Simulation summary

formula, space group, case, method, remark, result
manganese at a Σ7 (321)[1̄11] symmetrical tilt grain boundary in face-centered cubic copper, -, "substitutional at Cu site, 4.18 solute atoms/nm²", PBEsol, the solute changed the boundary's structure, Mn solute magnetic moment 3.79 Bohr magnetons
baddeleyite-type hafnia, -, "complex formed by substitutional Lu on the Hf site and substitutional Y on the Hf site, charge state 0", r2SCAN, -, "average Bader charge of 2 O atoms 3.1 Å from the defect center (lower-valued of 2 types at that distance) -1.35 e; Bader charge on a single O atom at 3.1 Å from the defect centre, the higher of 2 distinct values there -0.75 e; Q_O (Bader, single atom at r = 3.2 Å from the defect centre) -1.32 e; mean Bader charge on 2 O atoms at 3.9 Å from the defect centre -1.36 e; Q_Hf (Bader, single atom at r = 4.2 Å from the defect centre) 2.66 e; mean Bader charge on 3 Hf atoms at 4.5 Å from the defect centre 2.65 e"
P21/c monoclinic HfO₂ with cation-site Y (3.12%) and anion-site H (1.56%), -, "fully relaxed Hf₃₁YO₆₃H supercell, one special quasi-random structure", r²SCAN+rVV10, not checked against measurements, minimum pseudocubic lattice parameter 5.102 Å; intermediate pseudocubic lattice constant 5.184 Å; largest pseudocubic lattice parameter 5.273 Å
"initially bare Ge(100), with buckled dimers (p(2×2)), after adsorbing 6.3 I per nm²", -, "reaction I(g) → I(surface), 1.28 nm² cell", rev-vdW-DF2//r²SCAN+rVV10, r2SCAN+rVV10 missed its lab check on metals, ΔEr averaged over coverage from 0 to this value -2.48 eV
the reaction AlH(CH3)Cl* → AlHCl* + CH3* on Al-terminated Ni2Al3(10-11), -, -, harmonic transition-state theory on rev-vdW-DF2, this method missed its lab check on barriers, lg(k_fwd/s⁻¹) at 200 °C 3.8; lg(k_fwd/s⁻¹) at 300 °C 5.3; lg(k_fwd/s⁻¹) at 400 °C 6.4; log10 of the reverse reaction rate per site in s⁻¹ at unit coverages and 300 °C 5.5; log10 of the reactive sticking probability at 300 °C 0.0
Si–N bond cleavage by aqueous HF₂⁻ in the silicon nitride cluster model Si(NH₂)₂(OH)-NHSiH₃, -, "1 M etchant, 6 more waters treated explicitly, associative channel", LC-ωPBE-D3(BJ)/SMD//B3LYP-D4, this method missed its lab check, "Gibbs free energy of the reactant complex relative to the separated reactants at 25 °C -1.7 kJ/mol; relative Gibbs energy of TS1 (Si-F formation, 25 °C, separated reactants taken as zero) 15.5 kJ/mol; Gibbs free energy of the first intermediate (adduct) relative to the separated reactants at 25 °C -33.1 kJ/mol; relative Gibbs energy of TS2 (3 H transfers, 25 °C, separated reactants = 0) 29.1 kJ/mol; free energy of intermediate 2 (an adduct) with respect to the isolated reactants at 25 °C 12.9 kJ/mol; free energy of the third transition state (Si-N bond breaking) with respect to the isolated reactants at 25 °C 23.2 kJ/mol"
Sn solute at the (101̄3)[12̄10] STGB in hcp Ru, -, "substitutional at Ru site, 2.25 solute atoms/nm²", r2SCAN, -, nearest-neighbour Sn–Ru spacing (minimum) 2.70 Å; Bader charge of the Sn solute 0.63 e; change in grain boundary normal expansion with respect to the clean boundary 0.09 Å
pristine In₀.₅Ga₀.₅As(110), -, "etch step *GaCl2 + HCl(g) → *GaCl2-Cl + H (on 1 As), where Cl is shared with Ga (HCl splitting its H-Cl bond; once the site has reacted with 2 HCl), lateral cell size: 1.46 nm²", r²SCAN+rVV10, the alloy is an ordered stand-in; the molecule first splits at other atoms; the reference surface relaxed to a lower form; the saddle covers only a later part of the step; the site starts with other ligands than the equation's; charges from the smooth valence density, Bader charge of the reacting Ga atom at the transition state 1.06 e; Bader charge of the reacting As atom at the transition state -0.26 e; Bader charge of the reacting Cl atom at the transition state -0.65 e; Bader charge of the reacting H atom at the transition state -0.19 e
am-In₂O₃, -, "O atom (neighbours In at 2.01 Å (which has 5 O), In at 2.08 Å (5 O), In at 2.09 Å (5 O); 2.44 Å from the defect) at an O vacancy (charge +2; the missing O was bonded to 3 In; nearest metals In at 2.1 Å, In at 2.2 Å, In at 2.4 Å, In at 2.8 Å and In at 3.3 Å), broadening = 1 eV, energy calibrated to expt. ZnO peak", r²SCAN with a full core hole, not checked against measurements; a learned potential made the glass, X-ray absorption cross-section σ at O K-edge peak 1 of 4 0.77 Mb; cross section at the 2nd of 4 maxima in the O K-edge NEXAFS 0.75 Mb; O K-edge absorption cross section at the 3rd of 4 peaks 0.58 Mb; O K-edge XAS peak cross-section (peak 4 of 4) 0.33 Mb
cubic yttria, -, "substitutional Bi on the Y site, on Y bonded to 6 O at 2.28 Å on average, magnetization 0 μB per cell at charge -2 and 1 μB per cell at charge -3, not the lowest-energy form at charge -3", HSE06, one charge is never the lowest (negative U); one charge would lose its carrier to a band; the host itself traps this carrier about as well, (-2/-3) charge transition level above the VBM 5.68 eV; (-2/-3) charge transition level below the CBM -0.02 eV
NH₂-functionalized α-cristobalite SiO₂(101) (4.9 groups/nm²), -, "Cl atom (no bond to the surface; accepting 3 H bonds from N) of reacted HCl (split into Cl (with no bond to the surface) and H (on N)), adsorbate coverage of 0.61 per nm²", r²SCAN ΔSCF on r²SCAN+rVV10 geometries, "its lab check passed, but had no case like this; one of several forms of this termination; the surface is metastable, as it has a lower form; other products may be lower", binding energy Eb of the chlorine 2p3/2 level with respect to the vacuum level of the surface without adsorbates (calibrated to one measured line) 201.34 eV
a-InZnO (In:Zn = 1:2), -, "Zn atom (neighbours O at 1.83, 1.83 and 2.00 Å; nearest metal Zn at 2.98 Å; 2.14 Å from the defect) at an O vacancy (charge +2; the missing O was bonded to 1 In and 3 Zn; nearest metals Zn at 2.1 Å, Zn at 2.3 Å, In at 2.6 Å, Zn at 2.9 Å and Zn at 2.9 Å)", HSE06 on r²SCAN geometries, such values missed their lab check; a learned potential made the glass, ⁶⁷Zn quadrupole coupling C_Q (eQV_zz/h) 52.2 MHz; η (EFG) 0.81
hexagonal lanthana, "P3̄m1, trigonal", "complex formed by substitutional Al on the La site and substitutional Sr on the La site, charge 0, spin 1/2, about C1 symmetry, nucleus: La with 7 O at 2.33 to 2.70 Å, 2.63 Å from the atom with the most spin", HSE06, "a lower, rearranged state exists", Voronoi atomic spin population ρ 0.013 electrons; local s-channel spin population (PAW-sphere projection) 0.001 electrons; p-projected spin magnetization within the atom's PAW sphere 0.010 electrons; d-orbital spin population in the atom's PAW sphere -0.002 electrons; atomic f spin population ρf (PAW sphere) 0.003 electrons
monoclinic ZrO2, P21/c, "Ga on Zr's site next to Sr on Zr's site, charge -3", r2SCAN, -, "Q_O (Bader, single atom at r = 4.4 Å from the defect centre) -1.36 e"
a-GaZnO (Ga:Zn = 1:5), -, "O atom (neighbours Zn at 1.95 Å (which has 4 O), Zn at 1.97 Å (4 O), Zn at 1.99 Å (4 O), Zn at 2.01 Å (4 O); 2.16 Å from the defect) at an O vacancy (charge +2; the missing O was bonded to 4 Zn; nearest metals Zn at 2.1 Å, Zn at 2.4 Å, Zn at 2.5 Å, Zn at 2.5 Å and Zn at 3.0 Å)", r²SCAN with a full core hole, such values missed their lab check; a learned potential made the glass, defect-induced shift of the same atom's O K-edge onset 0.09 eV; O K-edge XAS centroid shift vs. the same atom in the defect-free structure -0.26 eV
zinc-blende boron phosphide, "F4̄3m, cubic", substitutional Au on the B site, DD-RSH-CAM, -, minimum stable charge q_min -1 e
amorphous 1:1:2 indium-gallium-zinc oxide, -, "Zn atom (bonded to 5 O; 2.77 Å from the defect) at interstitial H (charge -1; as a hydroxyl; nearest metals Zn at 2.5 Å, Ga at 2.5 Å, Zn at 2.6 Å, Ga at 2.7 Å and Zn at 2.8 Å)", HSE06 on r²SCAN geometries, "such values missed their lab check; a learned potential made the glass; metals trap two of the electrons, and in HSE06 such forms are almost never as stable as charge +1; includes a lasting rearrangement of the glass", ⁶⁷Zn quadrupole coupling C_Q (eQV_zz/h) 22.2 MHz
addition reaction Ta((CH₃)₃CN)(N(CH₃)₂)3 + BCl₃ → Ta(BCl₂NC(CH₃)₃)(N(CH₃)₂)3Cl in the gas phase, -, -, PBE0-D3(BJ)//ωB97X-D3(BJ), not checked against measurements; a lower saddle may exist, enthalpy of the singlet transition state for step 1 of 2 relative to the separated reactants at 298 K -7.1 kJ/mol
Zr-O bond breaking by HF₂⁻(aq) in ZrO₂ modeled as a Zr(OH)₃-OZr(OH)₃ cluster, -, "explicit solvation by 2 further H2O, 1 mol dm⁻³ etchant, mechanism in which the metal first coordinates the new ligand", LC-ωPBE-D3(BJ)/SMD//B3LYP-D4, "this method missed its lab check; includes the metal's uptake of water; the metal may hold too few waters; forms with a further bridge, which can be much lower, were left out", "ΔG(separated reactants → Int3, 25 °C) with the bond unbroken and a new metal-bound group other than H₂O -143.4 kJ/mol; G(TS4) − G(separated reactants) for Zr-O cleavage at 25 °C -83.0 kJ/mol; Gibbs free energy change from the separated reactants to the product complex at 25 °C -95.5 kJ/mol"
clean α-Al₂O₃(0001), -, "Cl atom (bonded to Nb; Cl-Nb 2.37 Å) of intact adsorbed NbCl5, adsorbate coverage of 0.73 per nm²", r²SCAN+rVV10, "at best metastable, as a reacted form is lower", vertical distance above the highest heavy atom of the adsorbate-free surface 2.3 Å
ZnO (zinc oxide), -, "substitutional Cd on the Zn site, electrically neutral", HSE06 (partly with r²SCAN force constants) + T-matrix, not checked against measurements, "ν_res, lowest resonant scattering frequency of phonons, sharp or broad, from phase shifts 2.4 THz"
chlorine substituting for oxygen in amorphous gallium zinc oxide with Ga:Zn = 2:1, -, "EF = CBM, chemical-potential references ½Cl₂, ½O₂", HISS, a learned potential made the glass; not checked against measurements, standard deviation of the defect formation energy across sites (q = +1) 0.58 eV
the aqueous cleavage of the Si-O bond of Si(OH)3-OGe(OH)3 (a cluster model of SiGe's oxide) by HF with H3PO4, -, "3 further explicit waters, etchant at 1 mol/L, its parts already together, associative path", ωB97M-V/SMD//B3LYP-D4, this method missed its lab check, ΔG‡ at 25 °C (maximum rise in G from the reactants or any prior minimum) 59.5 kJ/mol; log10 of the per-bond transition state theory rate in s⁻¹ at 25 °C with 1 M preformed etchant complex 2.4
one HF molecule on free-standing monolayer h-BN with a triangular 16-atom hole (ten B and six N) whose 12 rim atoms are replaced by O, -, "the relaxed defect's two sides differ, and one is called the upper, in its physisorption well on the way out below", r²SCAN+rVV10, -, height of its centre of mass above the sheet's mid-plane -2.02 Å; lateral distance of the center of mass from the defect center 2.40 Å; angle between the line from the molecule's F to its H and the normal that points away from the sheet 151 degrees; Bader charge q of the molecule -0.03 e; shortest interatomic distance between the molecule's hydrogen and the sheet's oxygen 1.77 Å; intramolecular F-H bond length 0.943 Å
protonolysis reaction Ti(NH₂)Cl₃(g) + NH₃(g) → Ti(NH₂)₂Cl₂(g) + HCl(g), -, -, ωB97M-V//ωB97X-D3(BJ), -, Eckart tunneling correction factor for the highest transition state at 100 °C 1; Eckart tunneling correction factor for the highest transition state at 200 °C 1; Eckart tunneling correction factor for the highest transition state at 300 °C 1; Eckart tunneling correction factor for the highest transition state at 400 °C 1
a-InZnO (In:Zn = 2:1), -, "Zn atom (neighbours O at 1.93, 1.94 and 2.06 Å; H at 1.74 Å; nearest metal Zn at 2.85 Å; 1.74 Å from the defect) at interstitial H (charge -1; as H on metal; nearest metals Zn at 1.7 Å, In at 1.9 Å, Zn at 2.8 Å, Zn at 3.0 Å and Zn at 3.4 Å)", r²SCAN ΔSCF, "not checked against measurements; a learned potential made the glass; usually not the lowest form at this charge; includes a lasting rearrangement of the glass; without the cell's charged background, about 0.2 eV higher per unit of positive charge", ΔBE(Zn 2p) relative to the Zn mean in the defect-free film 0.43 eV
Ti₃SiC₂ (titanium silicon carbide), "P6₃/mmc, hexagonal", interstitial vanadium diffusion, PBEsol on r²SCAN geometries, not checked against measurements, migration energy in the (001) plane 0.91 eV; dissolution energy of V at the rate-limiting saddle point (reference: bulk vanadium) 3.00 eV
Ge-Ge bond-breaking step in germanium etching by aqueous F⁻ (cluster model Ge(GeH₃)(OH)₂-GeH₃), -, "1 extra explicit H2O, 1 M etchant, associative mechanism", B3LYP-D4/C-PCM, this method missed its lab check; with so few waters the barrier may be far off; ωB97M-V's barriers for Ge and SiGe are far above those from measured etch rates, increase in Gibbs energy at 25 °C across the pair of points setting the barrier in ωB97M-V 92.4 kJ/mol
wurtzite AlN, P63mc, "Ti on Al's site, charge -1, 2 unpaired electrons, no free-carrier scattering, 1e20 defects/cm³", HSE06 (partly with r²SCAN force constants) + T-matrix and Boltzmann transport, the same calculation in r2SCAN missed its lab check on dopants that give free carriers; the defect's scattering is probably a little low; leaves out scattering by the defect's spin or reorientation, mean phonon-defect scattering rate τ⁻¹ at 2 THz from the force-constant perturbation VK alone 0.70 ns⁻¹; mean phonon-defect scattering rate τ⁻¹ at 3 THz from the force-constant perturbation VK alone 5.8 ns⁻¹; mean phonon-defect scattering rate τ⁻¹ at 4 THz from the force-constant perturbation VK alone 100 ns⁻¹; mean phonon-defect scattering rate τ⁻¹ at 6 THz from the force-constant perturbation VK alone 110 ns⁻¹; mean phonon-defect scattering rate τ⁻¹ at 8 THz from the force-constant perturbation VK alone 91 ns⁻¹; mean phonon-defect scattering rate τ⁻¹ at 12 THz from the force-constant perturbation VK alone 70 ns⁻¹
transition state of the gas-phase protolysis Al(N(CH3)2)3 + CH3SH → Al(N(CH3)2)2(CH3S) + HN(CH3)2, -, reaction path with spin multiplicity 1, ωB97X-D3(BJ), -, length of the developing hydrogen–nitrogen bond 1.59 Å; MBO(H···N) for the bond being formed 0.16
4H-silicon carbide, -, "substitutional Re on the Si site, 4H polytype, q = +1, S = 1, Si(k) site, ≈C_3v", PBEsol on HSE06 geometries, -, total net spin on carbon atoms 0.39 electrons; total net spin on rhenium atoms 1.25 electrons; total net spin on silicon atoms 0.36 electrons
"Ti-doped t-Hf₀.₅Zr₀.₅O₂ (P42/nmc, 12.5% Ti on cation sites)", -, "εxx = εyy = -2% referred to the polar phase's (111) plane, this phase's own lowest-energy orientation, one SQS realization, Hf₁₄Zr₁₄Ti₄O₆₄", r2SCAN, "the same calculation in r2SCAN+rVV10 missed its lab check; the tetragonal cell is distorted, and is tetragonal only on average; linear only in small fields", "mean strain-clamped static permittivity, electronic plus ionic 39.0; static permittivity normal to the film at fixed strain, with its fourfold axis at about 55° to the film's normal 43.9; smallest eigenvalue of the static εr tensor at zero strain change 19.3; middle eigenvalue of the static dielectric tensor at fixed strain 41.1; largest principal static εr at constant strain 56.5"